Calculated properties

BaSiSe3 (#62), silver replacing barium (Ag_Ba) by the study of a defect (r2SCAN, against HSE06's band edges) → defect formation enthalpy at mid-gap E_F under the growth conditions most favourable to the defect 0.23 eV
Be3SeS2 (Pmc21), interstitial H by the study of a defect (r2SCAN, against HSE06's band edges) → defect formation enthalpy at mid-gap E_F under the growth conditions most favourable to the defect 2.12 eV